Calculated properties

Calculations on AlAsCl$_6$ [P$\bar{3}$] with r2SCAN+rVV10 yield a formation energy of -1.4 eV/atom.